wurtzite gallium nitride, Fe_{Ga}-B_{Ga} pair, charge +1, spin 3, about C1 symmetry, nucleus: Fe with 4 N at 1.94 to 2.06 Å, part of the defect and with the most spin by DD-PBE0 on HSE06 geometries (remark: transition-metal guests' couplings missed their lab check; a state with opposed spins is lower; not HSE06's ground state; the orbital term is left out, and may be large) => A_iso(⁵⁷Fe) -12.1 MHz, anisotropic ⁵⁷Fe hyperfine coupling constant b (A∥ = a + 2b) -0.15 MHz